Simulation summary

Formula; Symmetry; Case; Method; Result
RbFe2Se3; Cmcm, orthorhombic; at 600 K; r2SCAN+rVV10; "median heat-carrier speed in the most thermally conductive direction 1.2 km/s; median τ_ph (heat carriers, highest-κ direction) 1.4 ps"
β-technetium(III) chloride; -; at 300 K; r2SCAN+rVV10; "median heat-carrier speed in the most thermally conductive direction 2.5 km/s; median τ_ph (heat carriers, highest-κ direction) 14 ps"
PdGeSe3; C2/m, monoclinic; at 600 K; r2SCAN+rVV10; "median v_g of heat-carrying phonons along the direction of lowest κ 0.82 km/s; median relaxation time of heat-carrying phonons along the lowest-κ direction 13 ps"
Ca2Zn2As3; C2/m, monoclinic; at 300 K; r2SCAN; "median v_g of heat-carrying phonons along the direction of lowest κ 1.6 km/s; median relaxation time of heat-carrying phonons along the lowest-κ direction 9.2 ps"
SrMnTeO6; P312, trigonal; at 600 K; r2SCAN+U; "median v_g of heat-carrying phonons along the direction of lowest κ 1.9 km/s; median relaxation time of heat-carrying phonons along the lowest-κ direction 6.7 ps"
dimagnesium silicate; Cmc21, orthorhombic; at 300 K; r2SCAN; "median v_g of heat-carrying phonons along the direction of lowest κ 4.0 km/s; median relaxation time of heat-carrying phonons along the lowest-κ direction 8.1 ps"
Ga2Te5; Cmc21; at 600 K; r2SCAN+rVV10; "median v_g of heat-carrying phonons along the direction of lowest κ 0.93 km/s; median relaxation time of heat-carrying phonons along the lowest-κ direction 22 ps"
SbTeSe; C2/m; at 300 K; r2SCAN+rVV10; "median heat-carrier speed in the most thermally conductive direction 1.4 km/s; median τ_ph (heat carriers, highest-κ direction) 7.8 ps"
divanadium pentoxide; C2/m, monoclinic; at 300 K; r2SCAN+rVV10; "median v_g of heat-carrying phonons along the direction of lowest κ 2.0 km/s; median relaxation time of heat-carrying phonons along the lowest-κ direction 3.6 ps"
Ho2Te4O11; C2/c, monoclinic; at 600 K; r2SCAN; "median heat-carrier speed in the most thermally conductive direction 2.0 km/s; median τ_ph (heat carriers, highest-κ direction) 5.5 ps"
BaGeTeO6; P-6c2; at 300 K; r2SCAN; "median heat-carrier speed in the most thermally conductive direction 2.2 km/s; median τ_ph (heat carriers, highest-κ direction) 14 ps"
Pr2SnS5; Pbam, orthorhombic; at 600 K; r2SCAN; "median v_g of heat-carrying phonons along the direction of lowest κ 1.6 km/s; median relaxation time of heat-carrying phonons along the lowest-κ direction 2.2 ps"
CuSbS3; R-3, rhombohedral; at 300 K; r2SCAN+rVV10; "median heat-carrier speed in the most thermally conductive direction 2.8 km/s; median τ_ph (heat carriers, highest-κ direction) 35 ps"
La2Zr2O5S2; I4/mmm, tetragonal; at 600 K; r2SCAN; "median v_g of heat-carrying phonons along the direction of lowest κ 2.3 km/s; median relaxation time of heat-carrying phonons along the lowest-κ direction 21 ps"
KNiPS4; P42/mnm, tetragonal; at 300 K; r2SCAN+rVV10; "median v_g of heat-carrying phonons along the direction of lowest κ 1.3 km/s; median relaxation time of heat-carrying phonons along the lowest-κ direction 9.9 ps"
Sb2OSe2; C2/m, monoclinic; at 300 K; r2SCAN+rVV10; "median v_g of heat-carrying phonons along the direction of lowest κ 1.1 km/s; median relaxation time of heat-carrying phonons along the lowest-κ direction 23 ps"